The (001) surface of CN₂Zr₃ (Immm, No. 71) (4.9 Å film) was studied in PBEsol, where its γ_surf equals 2.84 J m⁻².